Simulation summary

PBEsol on HSE06 geometries predicts that F$_\text{O}$-La$_\text{Hf}$ in monoclinic hafnium(IV) oxide (charge +1, spin 1/2, on the O site with 3 Hf at a mean 2.08 Å, about C1 symmetry, nucleus: Hf with 7 O at 2.03 to 2.23 Å, 3.11 Å from the atom with the most spin) (remark: the isotropic part lacks core polarization) has a ¹⁷⁷Hf isotropic hyperfine parameter a$_{iso}$ of -6.84 MHz and a dipolar ¹⁷⁷Hf hyperfine coupling constant T (A∥ = a$_{iso}$ + 2T) of -0.26 MHz.